DFT results

compound; space group; system; method; remark; isotropic ³¹P hyperfine coupling a [MHz]; axial ³¹P hyperfine coupling b (A∥ = a + 2b) [MHz]
zinc-blende indium monophosphide; F-43m; defect pair of a Se atom occupying a P lattice site and a P vacancy defect (Se_P–Vac_P), charge +1, spin 1/2, about C1 symmetry, nucleus: P with 4 In at 2.55 to 2.56 Å, 2.56 Å from the atom with the most spin; PBEsol on HSE06 geometries; "this charge is never the stable one; the isotropic part lacks core polarization; in a test radical the isotropic part was over 25% off the all-electron value"; 106; 14.9
3C-gallium monophosphide; -; defect pair of a Mg atom occupying a Ga lattice site and a Mg atom occupying a Ga lattice site (Mg_Ga–Mg_Ga), charge -1, spin 1/2, about C2v symmetry, nucleus: P with 2 Ga at 2.30 to 2.31 Å and 2 Mg at 2.49 to 2.50 Å, with the most spin; PBEsol on HSE06 geometries; "probably depends on the cell's size; the isotropic part lacks core polarization; in a test radical the isotropic part was over 25% off the all-electron value"; 33.7; 72.4